Within WC, Ti5V3N2 (#139) (remark: doubtful: it includes the strain energy of another functional's geometry) is found to have an energy of mixing from Ti4N and V4N in the Pm-3m structure of -7.893 meV/atom.